HSE06 hybrid DFT gives MgPt4PdSb [P4/mmm, No. 123] (+0.75% biaxial strain in the (001) plane) a calculated band gap Eg of 0.0 eV.
r2SCAN+rVV10 predicts that WSn2S4Se2 [P-1, No. 2] (P-1 order) has a calculated band gap Eg of 0.0 eV.
HSE06+D3(BJ) predicts that C4H9As7 [P2_1/m, No. 11] (remark: doubtful) has a calculated band gap Eg of 0.4 eV.
HSEsol gives YCr2AlO6 [R3, No. 146] (R3 order with 100% unlike pairs) a calculated band gap Eg of 4.1 eV.